Computed values

| Formula | Space group | Case | Theory | Remark | Result |
|---|---|---|---|---|---|
| monoclinic Ga2O3 | - | Ir at the Ga position, on the Ga site with 6 O neighbours at a mean 2.00 Å, net spin 2 μB at charge +2 and 1 μB at charge +1 | r2SCAN | the host also self-traps holes; such energies were too low in their lab check | vertical photoionization energy (hole release from charge +2) 1.20 eV |
| unsaturated Ge bond with Ge_2Si back-bonds near the SiO2/Si0.25Ge0.75(001) interface, Si0.25Ge0.75 being strain-free | - | 0.5 Å into the Si0.25Ge0.75 from interface 2, total charge 0, reaction: Ge-H → H in one of that atom's back bonds | r2SCAN | one path at one site in one model; the products have a lower arrangement; the same calculation in HSE06 missed its lab check | reverse barrier 0.09 eV; reaction energy (final less initial state) 1.29 eV |
| the reaction CH3CH2OH* → CH3CHOH* + H* on Rh(111) precovered with 9.9 F per nm² | - | 1.01 nm² cell | harmonic transition-state theory on optB88-vdW//rev-vdW-DF2 | the same calculation in rev-vdW-DF2 missed its lab check on clean surfaces' barriers; any barrier to entering the layer is left out | log10 of the reaction probability per collision from the gas (300 °C, if the layer doesn't block it) 0.0 |
| cuprite (Cu2O) | - | N–Cl complex (N_O–Cl_O), in its lowest form at each charge | HSEsol | not checked against measurements | transition level above valence band (+1/0) 0.11 eV; pressure coefficient of the transition level's height above the valence band (+1/0) -1 meV/GPa; pressure coefficient of the transition level's depth below the conduction band (+1/0) 24 meV/GPa |
| a layer of atomic H on the N-terminated ε-TaN(10-11) surface | - | 9.5 H atoms/nm² | RPBE on rescaled rev-vdW-DF2 geometries | the same calculation in rev-vdW-DF2 missed its lab check on pure metals | mean adsorption energy per H atom (H taken from gaseous ½ H2, negative if exothermic) -0.55 eV |
| the reaction TaCl5* → TaCl4* + Cl* on Al-terminated Al3Ta(110) precovered with 4.3 I per nm² | - | 1.4 nm² cell | rev-vdW-DF2 | this method missed its lab check on clean surfaces' barriers; any barrier to entering the layer is left out | energy of the transition state relative to the gas-phase reactant -0.19 eV |
| α-AlF3(01-12) at its sixfold site | - | ligand transfer F* + BBr3 → Br* + BFBr2, which hands Br to a top Al atom (originally bonded to 6 F), 1.92 nm² cell | HSE06-D3(BJ)//r²SCAN+rVV10 | not checked against measurements | energy of the most strongly bound state found (relative to the separated reactants) -1.47 eV; reaction energy (from the most strongly bound state found to the separated products) 1.11 eV |
| nitrogen vacancy near the Al2O3/Al0.25Ga0.75N(0001) interface | - | 1.5 Å into the Al0.25Ga0.75N from interface 1, the Ga face, (0001), of Al0.25Ga0.75N against Al2O3, at a site bonded to 1 Al + 3 Ga | HISS | one site in one model; a metastable level in HSE06; the defect moves or rebonds away from this site; a lower state of another sort isn't counted; not converged with the cell's size; the same calculation in HSE06 missed its lab check | transition level above valence band of Al0.25Ga0.75N (+3/+2) 2.12 eV |
| RuCl4 adsorbed on Al-terminated RuAl(100) precovered with 22.3 Ru per nm² | - | 1.07 nm² cell | rev-vdW-DF2 | the surface itself rearranges; the program warned about an electronic state; the layer rearranges into a lower form than its reference; it may split as it lands; the layer has a lower arrangement that the search missed; the layer is metastable | net Bader charge on the adsorbate -1.15 e; work function change on adsorption 0.00 eV; highest harmonic wavenumber of the adsorbate 278 cm-1 |
| a-SiO2 terminated by OH at an areal density of 4.1 nm⁻² | - | band of the bend of OH bonded to Hf and Si (one mode per cell) at the reacting site after the step O-H* + O-Hf(OMe)3* → (O)2Hf(OMe)2* + MeOH (earlier: Hf(OMe)4 monomer binds at O-H and loses OMe as MeOH), 1.5 nm² cell | PBEsol | not checked against measurements; one small patch, and a learned potential made the glass; the product may have lower forms; rough, from few k-points | infrared intensity (per cell, summed over both in-plane directions) 37 km/mol |
| gaseous SiBr2 | - | name: dibromosilylene | binary-encounter-Bethe (BEB) theory on G0W0 levels//ωB97X-D3(BJ) | not checked against measurements | total electron-impact ionization cross section at 70 eV 12.1 Å²; total electron-impact ionization cross section at 100 eV 11.1 Å²; total electron-impact ionization cross section at 200 eV 8.13 Å²; total electron-impact ionization cross section at 500 eV 4.47 Å²; total electron-impact ionization cross section at 1000 eV 2.64 Å² |
| clean monoclinic ZrO2(-111) surface | - | C atom (bonded to 2 H, C and Zn) of intact adsorbed ZnEt2, coverage 0.75 per nm² | r²SCAN ΔSCF on r²SCAN+rVV10 geometries | its lab check passed, but had no case like this | core-level C 1s binding energy (from the vacuum level of the adsorbate-free surface, calibrated to one measured line) 288.70 eV |
| rutile SnO2 | P42/mnm, No. 136 | Zn–N complex (Zn_Sn–N_O), charge 0, spin 1/2, about C1 symmetry, nucleus: O with 3 Sn at 2.05 to 2.08 Å, 2.8 Å from the atom with the most spin | HSE06 | - | isotropic ¹⁷O hyperfine coupling a -9.19 MHz; axial ¹⁷O hyperfine coupling b (A∥ = a + 2b) -4.66 MHz; quadrupole coupling eQVzz/h of ¹⁷O 6.46 MHz; field-gradient asymmetry η 0.16; net spin on the atom (in its Voronoi cell) 0.025 electrons; net s spin on the atom (in its PAW sphere) 0.001 electrons |
| C_O accompanied by added F near the interface of an a-SiO2 layer on a-InGaZnO4 (model #2) | - | 1.9 Å into the amorphous InGaZnO4 from interface 1 | HSE06 | one site in one model | net spin moment (charge state +3) 0.00 μB |
| AlN(0001), with three F for every four top Al atoms, after adsorbing 2.0 HF per nm² | - | removal of one surface atom as AlF3(g), 1.00 nm² cell | RPBE//r²SCAN+rVV10 | not checked against measurements; a rebuilt layer, which a real surface needn't reach; an upper bound; the polar slab has an unscreened field | removal energy (at the easiest site found, with any ligands taken from the surface) 3.55 eV |
| Ga7AlAs8 | F-43m | Sb on Ga's site, an ordered alloy, on the 4a site with 4 As neighbours at a mean 2.46 Å | HSE06 | - | zero phonon line (hole capture at charge +1) 0.85 eV; relaxation energy (hole capture at charge +1) 0.20 eV; mean phonon energy (hole capture at charge +1) 23 meV; lower bound on the Huang Rhys factor (hole capture at charge +1) 8.9; classical barrier to nonradiative capture (hole capture at charge +1) 0.51 eV; emission peak if radiative (hole capture at charge +1) 0.64 eV |
| otherwise clean GaAs(110) surface | - | reaction H* + H* → H2(g) (recombinative desorption) at two bonded surface atoms (Ga-H and Sb-H), 1.35 nm² cell | HSE06-D3(BJ)//r²SCAN+rVV10 | r2SCAN+rVV10 missed its lab check on barriers | activation barrier 1.14 eV; reverse barrier (from the adsorbed products) 1.31 eV |
| amorphous In-Ga-Zn-O (In:Ga:Zn = 5:1:6) | - | O atom (bonded to 1 In and 2 Zn; 3.33 Å from the defect) at an O vacancy (charge +2; the missing O was bonded to 2 In and 2 Zn; nearest metals Zn at 2.2 Å, In at 2.2 Å, Zn at 2.6 Å, In at 2.6 Å and Ga at 3.3 Å) | LAK on r²SCAN geometries | such values missed their lab check; a learned potential made the glass | quadrupole coupling C_Q of ¹⁷O 5.06 MHz |
| ferroelectric LiNbO3 | R3c | Cu on Nb's site | r2SCAN | - | Bader charge of the Cu atom (defect charge +3) 1.48 e; Bader charge of the Cu atom (defect charge +2) 1.48 e; Bader charge of the Cu atom (defect charge -2) 1.51 e; Bader charge of the Cu atom (defect charge -3) 1.30 e; Bader charge of the Cu atom (defect charge -4) 0.99 e |
| amorphous Ga-Zn-O with Ga:Zn = 2:1 | - | O atom (bonded to 1 Ga and 2 Zn; to 1 Ga and 3 Zn without the defect; 2.84 Å from the defect) at an O vacancy holding one H (charge +1; as H on metal; the missing O was bonded to 2 Ga and 1 Zn; nearest metals Zn at 1.7 Å, Ga at 1.8 Å, Ga at 3.1 Å, Ga at 3.3 Å and Ga at 3.3 Å) | r2SCAN | not checked against measurements; a learned potential made the glass; without the cell's charged background, about 0.2 eV higher per unit of positive charge; with the core hole its sign may differ | initial-state O 1s binding-energy shift (relative to its element's mean in the defect-free film) -0.41 eV; initial-state O 1s binding-energy shift (relative to the same atom without the defect) -0.29 eV |
| the reaction NiCpN* → Ni(Cp)* + N* on Al-terminated NiAl(100) | - | - | r²SCAN+rVV10//rev-vdW-DF2 | this method puts whole depositions too far uphill | reaction energy (each species adsorbed separately) -1.53 eV |
| O_i in a-In-Ga-Zn-O (In:Ga:Zn = 2:1:3) | - | at a site where it rests at charge 0 as a peroxide ion, with O bonded to Zn at 1.95 Å, Zn at 2.13 Å, In at 2.24 Å, and O bonded to Zn at 2.02 Å, Ga at 2.16 Å, Zn at 2.47 Å | DD-PBE0 | a learned potential made the glass; not checked against measurements, and a related check on crystals missed; a single hole may be bound too weakly; one site in one model; a lower form of another sort isn't counted | transition level below conduction band (0/-1) 0.44 eV; transition level below conduction band (-1/-2) 1.88 eV; transition level above valence band (-1/-2) 1.12 eV |
| otherwise hydrogen-terminated Si(110) surface | - | band of the antisymmetric deformation of GeH3 bonded to Ge (2 modes per cell) at the reacting site after the step Ge2H6(g) → Ge2H5* + H* (at two bonded surface atoms (bare Si and bare Si)), 1.3 nm² cell | PBEsol | not checked against measurements; the product may have lower forms; rough, from few k-points | infrared intensity (per cell, summed over both in-plane directions) 46 km/mol |
| MgF2 | P42/mnm, No. 136 | rutile-type structure, in tension along [110], other stresses relaxed | r2SCAN | - | strain energy (at 1% tensile strain) 0.7 meV/atom; strain energy (at 2.5% tensile strain) 4.1 meV/atom; strain energy (at 5% tensile strain) 15.3 meV/atom; strain energy (at 7.5% tensile strain) 32.2 meV/atom |